Calculated properties

r2SCAN meta-GGA gives AgCuInCl6 (C2) a m_e* of 2.90 m_0.
r2SCAN meta-GGA gives AlMnNd3S7 (#173) a m_e* of 3.30 m_0.
r²SCAN+rVV10 gives C9H15NO (#4) a m_e* of 3.20 m_0.
r2SCAN meta-GGA predicts that Al3Li3SiO8 (#166) has a m_e* of 0.48 m_0.
r²SCAN+rVV10 predicts that C2H10N2O8P2Zn2 (#15) has a m_e* of 0.65 m_0.
r²SCAN+rVV10 gives PaAuCsS3 (#63) a m_e* of 7.80 m_0.
r²SCAN+rVV10 predicts that Cu2Ba3Cs2Sb2S10 (#12) has a m_e* of 1.70 m_0.
r2SCAN meta-GGA predicts that KSnSO4F (#2) has a m_e* of 1.20 m_0.
r2SCAN meta-GGA gives MnY2S4 (#227) a m_e* of 0.56 m_0.
r²SCAN+U predicts that Mo2Mg4O9 (#15) has a m_e* of 14.00 m_0.
r²SCAN+rVV10 gives C14H7N3O6 (#13) a m_e* of 3.10 m_0.
r2SCAN meta-GGA predicts that hexagonal Al2CaO4 has a m_e* of 0.45 m_0.
r²SCAN+U predicts that NbMnSr2O6 (#139) has a m_e* of 0.54 m_0.
r2SCAN meta-GGA gives Be3Cd4Si3O12Te (#218) a m_e* of 0.39 m_0.
r²SCAN+U gives CrMg2SbO6 (#11) a m_e* of 0.73 m_0.
r²SCAN+rVV10 predicts that AuTeI (#14) has a m_e* of 0.69 m_0.
r2SCAN meta-GGA predicts that Rb2K3PuO6 (C2/m) has a m_e* of 30.00 m_0.
r2SCAN meta-GGA predicts that LiYbC2N4 (#60) has a m_e* of 7.80 m_0.
r2SCAN meta-GGA predicts that Fr2RbGaF6 (Fm-3m) has a m_e* of 0.40 m_0.
r2SCAN meta-GGA gives AgRuO3 (R-3c) a m_e* of 4.00 m_0.
r²SCAN+rVV10 gives InAgFr2Br6 (#225) a m_e* of 0.21 m_0.
r²SCAN+rVV10 gives AgLuEuTe3 (#63) a m_e* of 0.66 m_0.
r²SCAN+rVV10 gives SeS (#19) a m_e* of 1.00 m_0.
r2SCAN meta-GGA predicts that ScTlFr2F6 (#225) has a m_e* of 0.81 m_0.
r²SCAN+rVV10 predicts that K3HPo (#221) has a m_e* of 0.50 m_0.
r2SCAN meta-GGA gives BeTmRbS3 (#63) a m_e* of 0.62 m_0.
r2SCAN meta-GGA gives Y5Si3N9 (Cmce) a m_e* of 1.50 m_0.
r²SCAN+rVV10 gives HfGa2Br6 (#162) a m_e* of 5.00 m_0.
r2SCAN meta-GGA predicts that ScCuSrTe2S (#63) has a m_e* of 0.52 m_0.
r2SCAN meta-GGA predicts that PbSO3 (#62) has a m_e* of 1.10 m_0.
r²SCAN+U gives Mn3CoMgO8 (#166) a m_e* of 1.70 m_0.
r²SCAN+rVV10 predicts that Mg5(CO3)4(OH)2·4H2O (#14) has a m_e* of 0.64 m_0.